DFT-r2SCAN run on orthorhombic SnNiSe [Pca2_1, #29] finished: solar energy absorption of an opaque layer = 45 %, fraction of daylight transmitted by a 10-nm-thick film = 16 %, hyperbolic window width = 0.00 eV, mean imaginary dielectric constant ε₂ due to interband transitions at wavelengths of 800 to 2500 nm = 21
DFT-r2SCAN run on monoclinic Ag5S2F [Cm, #8] finished: solar energy absorption of an opaque layer = 68 %, fraction of daylight transmitted by a 10-nm-thick film = 49 %, hyperbolic window width = 0.00 eV, mean imaginary dielectric constant ε₂ due to interband transitions at wavelengths of 800 to 2500 nm = 6.5
DFT-r2SCAN run on monoclinic CuAgSe4 [P2/c, #13] finished: solar energy absorption of an opaque layer = 57 %, fraction of daylight transmitted by a 10-nm-thick film = 39 %, hyperbolic window width = 0.00 eV, mean imaginary dielectric constant ε₂ due to interband transitions at wavelengths of 800 to 2500 nm = 22
r2SCAN+U run on hexagonal MnLaO3 [P6_3/mmc, #194] finished: solar energy absorption of an opaque layer = 85 %, fraction of daylight transmitted by a 10-nm-thick film = 86 %, hyperbolic window width = 0.00 eV, mean imaginary dielectric constant ε₂ due to interband transitions at wavelengths of 800 to 2500 nm = 2.2
DFT-r2SCAN run on orthorhombic Au3AgCs4 [Pmm2, #25] finished: solar energy absorption of an opaque layer = 71 %, fraction of daylight transmitted by a 10-nm-thick film = 52 %, hyperbolic window width = 0.00 eV, mean imaginary dielectric constant ε₂ due to interband transitions at wavelengths of 800 to 2500 nm = 5.7
DFT-r2SCAN run on Mg2RhIrO8 [Cmmm] finished: solar energy absorption of an opaque layer = 63 %, fraction of daylight transmitted by a 10-nm-thick film = 39 %, hyperbolic window width = 0.00 eV, mean imaginary dielectric constant ε₂ due to interband transitions at wavelengths of 800 to 2500 nm = 9.4
DFT-r2SCAN run on orthorhombic TiInCuSe2S [Cmcm, #63] finished: solar energy absorption of an opaque layer = 56 %, fraction of daylight transmitted by a 10-nm-thick film = 37 %, hyperbolic window width = 0.00 eV, mean imaginary dielectric constant ε₂ due to interband transitions at wavelengths of 800 to 2500 nm = 16
DFT-r2SCAN run on tetragonal ordered PdPtSe0.5S1.5 [P-4m2, #115] finished: solar energy absorption of an opaque layer = 59 %, fraction of daylight transmitted by a 10-nm-thick film = 29 %, hyperbolic window width = 0.00 eV, mean imaginary dielectric constant ε₂ due to interband transitions at wavelengths of 800 to 2500 nm = 3.1